Computed values

| crystal | system | method | remark | ΔE_seg (bulk Ir substitutional reference, negative = exothermic segregation) [eV] |
|---|---|---|---|---|
| In at the Ir/TiN coincidence phase boundary with (111) planes facing each other and Ti-terminated TiN | solute on the most compressed Ir site, one per 1.02 nm², 16:13 cell match, 13.9° rotation, TiN strain 0.8% and 0.8% | r2SCAN | not checked against measurements; an idealized interface, with no sites tried inside the TiN | 0.04 |
| Zn at the Σ9 symmetric tilt grain boundary with [1-10] tilt axis and (114) habit plane in fcc Ir | Ir substitutional site, 2.7 Å off the boundary plane, 1 solute/1.25 nm² | r2SCAN | this method missed its lab check | -0.31 |